Calculated properties

At the CCSD(T)//ωB97X-D3(BJ) level, MnH(CO)4 → MnH(CO)3 + CO (gas phase) (remark: not checked against measurements; some of this molecule's thresholds have a large triples correction; a ground state's spin is unsure; spin-contaminated) shows a bond dissociation energy at 0 K of 1.86 eV.
According to LAK on r2SCAN geometries, an O atom (bonded to 2 Ga and 1 Zn; 3.06 Å from the defect) at interstitial H (charge -1; as H on metal; nearest metals Zn at 1.7 Å, Zn at 1.9 Å, Zn at 2.0 Å, Zn at 3.1 Å and Zn at 3.4 Å) in amorphous indium gallium zinc oxide with an atomic ratio of In:Ga:Zn = 1:3:6 (remark: such values missed their lab check; a learned potential made the glass; usually not the lowest form at this charge; includes a lasting rearrangement of the glass) has a quadrupole coupling C_Q of ¹⁷O of 4.36 MHz.
At the LAK ΔSCF on r2SCAN geometries level, an In atom (neighbours O at 2.16, 2.19, 2.24, 2.24 and 2.29 Å; H at 1.89 Å; nearest metal In at 3.29 Å; 1.89 Å from the defect) at an O vacancy holding one H (charge +1; as H on metal; the missing O was bonded to 4 In; nearest metals In at 2.0 Å, In at 2.2 Å, In at 2.3 Å, In at 2.6 Å and In at 3.6 Å) in amorphous In-Ga oxide (In:Ga = 2:1) (remark: not checked against measurements; a learned potential made the glass; without the cell's charged background, about 0.2 eV higher per unit of positive charge) shows a core-level In 3d binding-energy shift (relative to its element's mean in the defect-free film) of 0.13 eV.
According to HSE06 on r2SCAN geometries, an O atom (bonded to 1 Ga and 2 Zn at 1.82 to 1.91 Å) (the higher in coupling of 2 such) in amorphous oxide of Ga and Zn in the atomic ratio 2:1 (defect-free, quenched sample 4) (remark: such values missed their lab check; a learned potential made the glass) has a quadrupole coupling C_Q of ¹⁷O of 6.04 MHz.
At the B3LYP-D4/C-PCM level, the second transition state in the aqueous cleavage of the Sc-O bond of Sc(OH)2(H2O)-OSi(OH)3 (a cluster model of a silicate of Sc) by HF with H3O⁺ (3 further explicit waters, etchant at 1 mol/L, its parts already together, a path on which the metal first binds the new group; at this point: 2 H transfers) shows a Sc-O distance (bond to the leaving group) of 2.194 Å and a magnitude of the imaginary frequency of 749 cm-1.
At the HSE level, Ge(i) migration in alpha-beryllium oxide (path: the lowest for long-range travel within one plane, charge 0) (remark: a rival form or path lies close; not checked against measurements) shows a lowest principal value of the saddle's elastic dipole less the ground state's orientation average (positive if it expands the crystal) of -11.9 eV, a middle principal value of the saddle's elastic dipole less the ground state's orientation average (positive if it expands the crystal) of 11.6 eV and a highest principal value of the saddle's elastic dipole less the ground state's orientation average (positive if it expands the crystal) of 15.7 eV.
According to r²SCAN, the P–C complex (P(Ge)–C(Ge)) in Ge (germanium) (net spin 0 μB at charge +1 and 1 μB at charge 0) (remark: the pair isn't bound at some charges; this method missed its lab check) has a transition level above valence band (+1/0) of 0.19 eV and a transition level below conduction band (+1/0) of 0.26 eV.
According to r2SCAN+rVV10, ZrO2 (Pca2₁) (clamped to the polar phase's (011) plane at +1% biaxial strain, in its own lowest orientation) (remark: not checked against measurements) has a shortest edge of the pseudocubic cell of 5.062 Å, a middle edge of the pseudocubic cell of 5.091 Å and a longest edge of the pseudocubic cell of 5.323 Å.